Computed values

We ran r²SCAN ΔSCF on r²SCAN+rVV10 geometries on a surface Al atom (bonded to 3 O, and to O of the adsorbate; 0.2 Å above the adsorbate-free surface's top heavy atom) beside reacted SiMe3(OH) (split into C2H7OSi (on Al and O) and CH3 (on Al)) on clean (0001)-oriented α-Al2O3 surface (coverage 0.73 per nm²) (remark: its lab check passed, but had no case like this; its calibration, in a metal, may not carry over; other products may be lower) and found that its Al 2p3/2 BE (vs. E_vac of the adsorbate-free surface, one-point calibration to experiment) is 78.65 eV.